Computed values

formula, space group, method, Fermi-level DOS projected onto Ba 5d orbitals (per eV per Ba atom), Fermi-level DOS projected onto Au 5d orbitals (per eV per Au atom), Fermi-level DOS projected onto In 5s orbitals (per eV per In atom), Fermi-level DOS projected onto In 5p orbitals (per eV per In atom), Fermi-level DOS projected onto Ga 4s orbitals (per eV per Ga atom), Fermi-level DOS projected onto Ga 4p orbitals (per eV per Ga atom)
BaAuIn2Ga, "I4mm, No. 107", r2SCAN meta-GGA, 0.43, 0.078, 0.076, 0.35, 0.029, 0.32